Crystal  Symmetry  Method  Result
orthorhombic Ti₃Pd₂Al  Cmmm, No. 65  r²SCAN  Ti 3d PDOS at EF (states/eV/Ti atom) 0.96; Pd 4d PDOS at EF (states/eV/Pd atom) 0.26; Al 3p PDOS at EF (states/eV/Al atom) 0.29
tetragonal Co₃Ni  P4/mmm, No. 123  r²SCAN  Co 3d PDOS at EF (states/eV/Co atom) 0.64; Ni 3d PDOS at EF (states/eV/Ni atom) 0.63
monoclinic La₄CoAu₂  C2/m, No. 12  r²SCAN  La 5d PDOS at EF (states/eV/La atom) 1.05; La 4f PDOS at EF (states/eV/La atom) 0.10; Co 3d PDOS at EF (states/eV/Co atom) 0.29; Au 5d PDOS at EF (states/eV/Au atom) 0.059
trigonal ordered Ba₀.₇₅Sr₀.₂₅Zn₂  P3m1, No. 156  r²SCAN  Ba 5d PDOS at EF (states/eV/Ba atom) 0.90; Sr 4d PDOS at EF (states/eV/Sr atom) 0.75; Zn 3d PDOS at EF (states/eV/Zn atom) 0.007
SrNiRuGa2  I-4m2  r²SCAN  Sr 4d PDOS at EF (states/eV/Sr atom) 0.24; Ni 3d PDOS at EF (states/eV/Ni atom) 0.17; Ru 4d PDOS at EF (states/eV/Ru atom) 0.31; Ga 4s PDOS at EF (states/eV/Ga atom) 0.017; Ga 4p PDOS at EF (states/eV/Ga atom) 0.31
orthorhombic Fe₃Zn₁₀  Fmm2, No. 42  r²SCAN  Fe 3d PDOS at EF (states/eV/Fe atom) 0.76; Zn 3d PDOS at EF (states/eV/Zn atom) 0.008
orthorhombic PuRhBi  Pnma, No. 62  r²SCAN  Pu 6d PDOS at EF (states/eV/Pu atom) 0.27; Pu 5f PDOS at EF (states/eV/Pu atom) 0.86; Rh 4d PDOS at EF (states/eV/Rh atom) 0.41; Bi 6s PDOS at EF (states/eV/Bi atom) 0.027; Bi 6p PDOS at EF (states/eV/Bi atom) 0.30
Pd5Cu5B2  F-43m  r²SCAN  Pd 4d PDOS at EF (states/eV/Pd atom) 0.20; Cu 3d PDOS at EF (states/eV/Cu atom) 0.12; B 2p PDOS at EF (states/eV/B atom) 0.31
LaSc2Ir2  I4/mmm  r²SCAN  La 5d PDOS at EF (states/eV/La atom) 0.74; La 4f PDOS at EF (states/eV/La atom) 0.075; Sc 3d PDOS at EF (states/eV/Sc atom) 0.50; Ir 5d PDOS at EF (states/eV/Ir atom) 0.21
orthorhombic Y₆BiSe₄  Cmcm, No. 63  r2SCAN+rVV10  Y 4d PDOS at EF (states/eV/Y atom) 0.86; Bi 6s PDOS at EF (states/eV/Bi atom) 0.013; Bi 6p PDOS at EF (states/eV/Bi atom) 0.065; Se 4p PDOS at EF (states/eV/Se atom) 0.073
orthorhombic PdPt₃Ga₂  Pmc2₁, No. 26  r²SCAN  Pd 4d PDOS at EF (states/eV/Pd atom) 0.37; Pt 5d PDOS at EF (states/eV/Pt atom) 0.37; Ga 4s PDOS at EF (states/eV/Ga atom) 0.071; Ga 4p PDOS at EF (states/eV/Ga atom) 0.29
Sc6Zn3Ga  P21/m  r²SCAN  Sc 3d PDOS at EF (states/eV/Sc atom) 1.16; Zn 3d PDOS at EF (states/eV/Zn atom) 0.023; Ga 4s PDOS at EF (states/eV/Ga atom) 0.015; Ga 4p PDOS at EF (states/eV/Ga atom) 0.13
V12CoGe3  Pmmm  r²SCAN  V 3d PDOS at EF (states/eV/V atom) 1.16; Co 3d PDOS at EF (states/eV/Co atom) 0.59; Ge 4s PDOS at EF (states/eV/Ge atom) 0.016; Ge 4p PDOS at EF (states/eV/Ge atom) 0.15
monoclinic Mn₄O₇F  P2₁, No. 4  r2SCAN+U  Mn 3d PDOS at EF (states/eV/Mn atom) 0.076; O 2p PDOS at EF (states/eV/O atom) 0.030; F 2p PDOS at EF (states/eV/F atom) 0.021
tetragonal MgCoIn₄  I4/mcm, No. 140  r²SCAN  Co 3d PDOS at EF (states/eV/Co atom) 1.04; In 5s PDOS at EF (states/eV/In atom) 0.068; In 5p PDOS at EF (states/eV/In atom) 0.38
trigonal Ti₃Fe₂Co  P3̄m1, No. 164  r²SCAN  Ti 3d PDOS at EF (states/eV/Ti atom) 0.30; Fe 3d PDOS at EF (states/eV/Fe atom) 0.34; Co 3d PDOS at EF (states/eV/Co atom) 0.19